DFT results

Calculations on CoGaF5 (C2/c, monoclinic) with r2SCAN+U (remark: elastically unstable) yield a ρ of 4.39 g/cc.
With r²SCAN, we obtain for AgRhF4 (Cmmm) a ρ of 5.39 g/cc.
With r²SCAN, we obtain for CuAsTeO6 (P-31c, trigonal) (remark: elastically unstable) a ρ of 5.92 g/cc.
With r²SCAN, we obtain for BaCaYSbO6 (F-43m, cubic) a ρ of 5.55 g/cc.